## GeSi2N4 (No. 9), +0.5% uniaxial deformation along [010]
SevenNet-0+D3(BJ) (machine-learned potential) results
energy relative to the unstrained cell: 0.269 meV/atom
uniaxial stress, positive in tension: 1.684 GPa

## SiGe (No. 156), +3% isotropic strain within the (0001) plane
GGA-PBEsol results
energy relative to the unstrained cell: 22.13 meV/atom
mean in-plane stress, positive in tension: 5.147 GPa

## Mg2ZnO3 (Immm), +4.5% biaxial strain in the (001) plane, other dimensions held
rigid-ion Morse (force field) results
energy relative to the unstrained cell: 43.53 meV/atom
mean in-plane stress, positive in tension: 14.81 GPa

## TiZrS4 (P-3m1), -2.4% biaxial strain in the (0001) plane
r2SCAN+D3(BJ) results
energy relative to the unstrained cell: 14.37 meV/atom
mean in-plane stress, positive in tension: -4.595 GPa

## CdZnSSe (No. 25), under biaxial strain of +2% in the (010) plane, other dimensions fixed
DFT-LDA results
energy relative to the unstrained cell: 8.464 meV/atom
mean in-plane stress, positive in tension: 2.793 GPa

## LiOH (No. 129), -2.4% uniaxial deformation along [110]
PBEsol+D3(BJ)-ATM results
energy relative to the unstrained cell: 1.199 meV/atom
uniaxial stress, positive in tension: -1.952 GPa

## Ge2Si (No. 119), +2% isotropic strain within the (001) plane
GFN1-xTB (tight binding) results
energy relative to the unstrained cell: 6.259 meV/atom
mean in-plane stress, positive in tension: 2.071 GPa

## ScTiBiAlO6 (R3), -1.6% biaxial strain in the (0001) plane
CHGNet 0.3.0 (machine-learned potential) results
energy relative to the unstrained cell: 4.208 meV/atom
mean in-plane stress, positive in tension: -3.647 GPa

## HfO2 (Pca21), +2.4% biaxial strain in the (001) plane, other dimensions held
GGA-PBEsol results
remark: doubtful
energy relative to the unstrained cell: 19.47 meV/atom

## trigonal Te (P3121), +1.5% biaxial strain in the (10-10) plane
MS2 results
energy relative to the unstrained cell: 2.511 meV/atom
mean in-plane stress, positive in tension: 0.868 GPa

## Sn5STe4 (No. 139), uniaxial [001] strain of +1.5%, laterally clamped
GGA-PBE results
energy relative to the unstrained cell: 2.078 meV/atom
uniaxial stress, positive in tension: 1.359 GPa

## NbCoSn half-Heusler, -1.5% isotropic strain within the (001) plane
r²SCAN results
energy relative to the unstrained cell: 9.109 meV/atom
mean in-plane stress, positive in tension: -5.636 GPa

## naquite (FeSi), -2% isotropic strain within the (111) plane
GGA-PBEsol results
energy relative to the unstrained cell: 14.72 meV/atom
mean in-plane stress, positive in tension: -11.02 GPa

## BaCaTi2O6 (No. 44), under biaxial strain of +2% in the (100) plane, other dimensions fixed
rigid-ion Morse (force field) results
remark: doubtful
energy relative to the unstrained cell: 11.79 meV/atom
mean in-plane stress, positive in tension: 7.390 GPa

## InGaN2 (No. 156), -3% uniaxial deformation along [1-100]
MACE-MPA-0 (machine-learned potential) results
energy relative to the unstrained cell: 6.241 meV/atom
uniaxial stress, positive in tension: -4.847 GPa

## Si2CGe (No. 160), -0.75% uniaxial deformation along [11-20]
PET-OMat-S (machine-learned potential) results
energy relative to the unstrained cell: 0.351 meV/atom
uniaxial stress, positive in tension: -0.912 GPa

## sinoite (Si2N2O), -1% uniaxial deformation along [001]
PBEsol+D3(BJ) results
energy relative to the unstrained cell: 1.107 meV/atom
uniaxial stress, positive in tension: -3.078 GPa

## Sc5AlN6 (C2/m), -2% biaxial strain in the (001) plane
SevenNet-l3i5 (machine-learned potential) results
energy relative to the unstrained cell: 12.89 meV/atom
mean in-plane stress, positive in tension: -9.597 GPa

## AgIn (No. 156), +0.8% isotropic strain within the (0001) plane
MACE-MPA-0 (machine-learned potential) results
energy relative to the unstrained cell: 0.446 meV/atom
mean in-plane stress, positive in tension: 0.404 GPa

## GeBiSb3Te7 (No. 156), -1.5% isotropic strain within the (0001) plane
rev-vdW-DF2 results
energy relative to the unstrained cell: 3.217 meV/atom
mean in-plane stress, positive in tension: -1.082 GPa

## SrPbZrTiO6 (F-43m), +3.6% biaxial strain in the (001) plane, other dimensions held
PET-OMat-S+D3(BJ) (machine-learned potential) results
energy relative to the unstrained cell: 38.66 meV/atom
mean in-plane stress, positive in tension: 11.87 GPa

## SiGe5N8 (No. 6), +0.75% isotropic strain within the (010) plane
PET-OMat-S (machine-learned potential) results
energy relative to the unstrained cell: 1.749 meV/atom
mean in-plane stress, positive in tension: 3.006 GPa

## La2CrO6 (I-42m), -1.5% biaxial strain in the (001) plane
PET-OMat-S (machine-learned potential) results
energy relative to the unstrained cell: 3.011 meV/atom
mean in-plane stress, positive in tension: -1.999 GPa

## Cu3Au5 (No. 139), uniaxial [110] strain of -2.4%, laterally clamped
EAM (force field) results
energy relative to the unstrained cell: 6.719 meV/atom
uniaxial stress, positive in tension: -6.347 GPa